Simulation summary

formula  case  functional  remark  A$_{iso}$(¹⁷⁷Hf) [MHz]  axial part (A∥ − A$_{iso}$)/2 of the ¹⁷⁷Hf hyperfine tensor [MHz]
monoclinic HfO$_2$  Cr$_{Hf}$, charge -1, spin 3/2, about C1 symmetry, nucleus: Hf with 7 O at 2.04 to 2.24 Å, 3.09 Å from the atom with the most spin  DD-PBE0 on HSE06 geometries  hardly checked against measurements for such a metal; the isotropic part lacks core polarization  6.48  0.26